Compound  Case  Method  Remark  Interfacial Zr–Ir contact density (Zr in the film, Ir in the electrode) [per nm²]  Smallest interatomic separation between film-side Zr and electrode-side Ir [angstrom]  avg. contact length, film Zr to electrode Ir [angstrom]
a shorted capacitor of polar (Pca21) Hf0.5Zr0.5O2 (111) between Ir(111) electrodes  6 cation planes thick, ordered alloy, fcc Ir strained to fit the film, abrupt single-domain model, polarization counted from cubic fluorite, with 1 O added for each outermost cation at its top interface, polarized away from the top interface, at the interface that the polarization points away from  r2SCAN+rVV10  not checked against measurements  2.2  3.76  3.76